Computed values

We ran r²SCAN+rVV10 on C20H16Br2CuN8S2 (P-1, #2) and found that its effective density of states in the valence band at 300 K is 6e+20 per cm³, its energy offset ΔE to the next same-spin valence band is 0.37 eV and its absolute VBM↑–VBM↓ separation is 0.35 eV.

When BiLa4Te7 (P-4m2, #115) is calculated with r²SCAN+rVV10, the Bi 6p-band center vs. E_F (occupied states) is -2.61 eV, the 5s orbital population per Te atom (occupied states) is 1.7, the Te 5s-band center vs. E_F (occupied states) is -11.30 eV, the 5p orbital population per Te atom (occupied states) is 4.3 and the Te 5p-band center vs. E_F (occupied states) is -2.97 eV.